Simulation summary

compound & system & theory & remark & intrinsic-atomic-orbital (IAO) charge of Ge (ground state) [e] \\
\hline
(001)Ge/GeO2 structure & Ge atom (bonded to 5 O at 1.75 to 2.00 Å; 3.3 Å from the defect's centre; 2.9 Å into the amorphous GeO2 from the interface) at interstitial H (charge -1; 0.1 Å into the amorphous GeO2 from the interface) in a stack & HSE06 hybrid DFT & one small model of the interface; includes a wider rearrangement of the stack; atoms move off their sites & 1.61 \\